{"formula": "LiSr3Ru2O9", "sg": "P-3", "case": "Ca substituting for Sr (site 1 of 2), 1 in 9", "xc": "vdW-DF2", "electronic DOS in a window of about ±0.4 eV centered on the Fermi energy [states/eV per atom]": 0.607}
{"formula": "fct CoPt", "case": "Pb on the Co site, 1 of 16 replaced", "xc": "DFT (PBEsol)", "electronic DOS in a window of about ±0.4 eV centered on the Fermi energy [states/eV per atom]": 1.119, "near-E_F spin polarization [%]": -59.11, "maximum local spin moment [μB]": 1.921}
{"formula": "Mn6IrCo", "sg": "P-6m2", "case": "neutral Mn vacancy (site 2 of 2), 24-atom cell", "xc": "DFT (PBEsol)", "electronic DOS in a window of about ±0.4 eV centered on the Fermi energy [states/eV per atom]": 1.212}
{"formula": "orthorhombic ZrPd2Si2", "sg": "Cmc2_1", "xc": "DFT (PBEsol)", "electronic DOS in a window of about ±0.4 eV centered on the Fermi energy [states/eV per atom]": 0.399}
{"formula": "r-TiAl2", "case": "Pd on the Al site (next to 8 Al and 4 Ti), 6.25% Pd substitution", "xc": "r2SCAN+rVV10+SOC", "electronic DOS in a window of about ±0.4 eV centered on the Fermi energy [states/eV per atom]": 0.442}
{"formula": "monoclinic AgSbSeS2", "sg": "Cm", "xc": "vdW-DF3-opt1", "electronic DOS in a window of about ±0.4 eV centered on the Fermi energy [states/eV per atom]": 0.420}
{"formula": "monoclinic Ag6Al5", "sg": "Cm", "case": "Ge on the Al site (next to 4 Ag and 8 Al), 1 of 15 replaced", "xc": "DFT (PBEsol)", "electronic DOS in a window of about ±0.4 eV centered on the Fermi energy [states/eV per atom]": 0.317}
{"formula": "hexagonal YPt2Ge", "sg": "P6_3/mmc", "case": "Al on the Pt site, 1 of 16 replaced", "xc": "r2SCAN+rVV10", "electronic DOS in a window of about ±0.4 eV centered on the Fermi energy [states/eV per atom]": 0.371}
{"formula": "orthorhombic V5Sn", "sg": "Cmmm", "xc": "DFT (r2SCAN)", "electronic DOS in a window of about ±0.4 eV centered on the Fermi energy [states/eV per atom]": 0.888}
{"formula": "rhombohedral lanthanum titanium trioxide", "sg": "R-3c", "xc": "LDA+U", "electronic DOS in a window of about ±0.4 eV centered on the Fermi energy [states/eV per atom]": 0.521}
{"formula": "tetragonal ScHf3Ir12", "sg": "P4/mmm", "case": "neutral interstitial H, 32 atoms/cell", "xc": "vdW-DF2", "electronic DOS in a window of about ±0.4 eV centered on the Fermi energy [states/eV per atom]": 0.761}
{"formula": "monoclinic tungsten diphosphide", "xc": "optB88-vdW", "electronic DOS in a window of about ±0.4 eV centered on the Fermi energy [states/eV per atom]": 0.335}
{"formula": "tetragonal Zr5Te4", "sg": "I4/m", "case": "Au on the Zr site (12-fold site), 1 of 15 replaced", "xc": "r2SCAN+SOC", "electronic DOS in a window of about ±0.4 eV centered on the Fermi energy [states/eV per atom]": 0.548}
{"formula": "cubic Ti3Ni", "sg": "Pm-3n", "xc": "rev-vdW-DF2", "electronic DOS in a window of about ±0.4 eV centered on the Fermi energy [states/eV per atom]": 1.360}
{"formula": "tetragonal CaIn6Ga", "sg": "P4/mmm", "case": "neutral In-site vacancy (site 2 of 2), 32 atoms/cell", "xc": "DFT (r2SCAN)", "electronic DOS in a window of about ±0.4 eV centered on the Fermi energy [states/eV per atom]": 0.448}
{"formula": "rhombohedral Nb4Rh", "sg": "R-3m", "case": "neutral Rh-site vacancy, 35 atoms/cell", "xc": "DFT (PBEsol)", "electronic DOS in a window of about ±0.4 eV centered on the Fermi energy [states/eV per atom]": 0.934}
{"formula": "tetragonal CaMg2Pd9", "sg": "P4/mmm", "case": "Pb on the Mg site, 1 of 4 replaced", "xc": "SCAN", "electronic DOS in a window of about ±0.4 eV centered on the Fermi energy [states/eV per atom]": 0.762}
{"formula": "orthorhombic Y3Ru2Al9", "sg": "Immm", "case": "neutral Al-site vacancy (9-fold site), 42 atoms/cell", "xc": "hybrid DFT (HSE06)", "electronic DOS in a window of about ±0.4 eV centered on the Fermi energy [states/eV per atom]": 0.346}
{"formula": "hexagonal YZr11", "sg": "P6/mmm", "case": "Hf on the Y site, 1 of 4 replaced", "xc": "HSE12", "electronic DOS in a window of about ±0.4 eV centered on the Fermi energy [states/eV per atom]": 0.751}
{"formula": "TiAl3-type Pd3In", "sg": "I4/mmm", "case": "Li on the In site, 1 of 8 replaced", "xc": "hybrid DFT (HSE06)", "electronic DOS in a window of about ±0.4 eV centered on the Fermi energy [states/eV per atom]": 0.341}
{"formula": "Ag5InSn", "sg": "P4/mmm", "case": "Ge substituting for Sn, 1 in 4", "xc": "hybrid DFT (HSE06)", "remark": "doubtful", "electronic DOS in a window of about ±0.4 eV centered on the Fermi energy [states/eV per atom]": 0.322}
{"formula": "tetragonal Zr2NiAl8", "sg": "P4/mmm", "case": "neutral Al-site vacancy (site 3 of 3), 44 atoms/cell", "xc": "TM", "electronic DOS in a window of about ±0.4 eV centered on the Fermi energy [states/eV per atom]": 0.374}
{"formula": "orthorhombic Sc2Ti6As3P", "sg": "Amm2", "xc": "DFT (PBEsol)", "electronic DOS in a window of about ±0.4 eV centered on the Fermi energy [states/eV per atom]": 0.777, "enthalpy of mixing ΔH_mix from the I4mm end members ScTi3As2 and ScTi3P2 [meV atom⁻¹]": 6.558}
{"formula": "Pd5Au2Zn2", "sg": "C2/m", "case": "neutral Pd vacancy (next to 2 Au, 6 Pd and 4 Zn), 36-atom cell", "xc": "r2SCAN+SOC", "electronic DOS in a window of about ±0.4 eV centered on the Fermi energy [states/eV per atom]": 0.444}
{"formula": "cubic Ta3Sn", "sg": "Pm-3n", "case": "Cd on the Sn site, 25% Cd substitution", "xc": "SG4", "electronic DOS in a window of about ±0.4 eV centered on the Fermi energy [states/eV per atom]": 1.110}
{"formula": "hexagonal HfZrNb2N4", "sg": "P-6m2", "case": "C on the N site (next to 3 Nb and 3 Zr), 1 of 16 replaced", "xc": "r2SCAN+SOC", "electronic DOS in a window of about ±0.4 eV centered on the Fermi energy [states/eV per atom]": 0.367}
{"formula": "B2 IrAl", "sg": "Pm-3m", "case": "Sc substituting for Ir, 6.25% Sc", "xc": "DFT (PBEsol)", "electronic DOS in a window of about ±0.4 eV centered on the Fermi energy [states/eV per atom]": 0.427}
{"formula": "spinel NiRh2S4", "xc": "MS2", "electronic DOS in a window of about ±0.4 eV centered on the Fermi energy [states/eV per atom]": 0.606}
{"formula": "trigonal tantalum digermanide", "sg": "P3_212", "case": "Co on the Ge site, 1 of 18 replaced", "xc": "optB86b-vdW", "electronic DOS in a window of about ±0.4 eV centered on the Fermi energy [states/eV per atom]": 0.412, "near-E_F spin polarization [%]": -13.93, "net spin magnetisation per cell [μB]": 1.025, "maximum local spin moment [μB]": 0.896}
{"formula": "TaSn2", "sg": "I4/mcm", "xc": "WC", "electronic DOS in a window of about ±0.4 eV centered on the Fermi energy [states/eV per atom]": 0.577}
{"formula": "orthorhombic Y3Au4Si4", "sg": "Immm", "case": "neutral Au on the Si site (3-fold site), 33 atoms/cell", "xc": "hybrid DFT (HSE06)", "electronic DOS in a window of about ±0.4 eV centered on the Fermi energy [states/eV per atom]": 0.326}
{"formula": "orthorhombic Hf3Nb6Al5Hg", "sg": "Amm2", "case": "middle dopant–dopant configuration", "xc": "HSEsol", "electronic DOS in a window of about ±0.4 eV centered on the Fermi energy [states/eV per atom]": 0.515}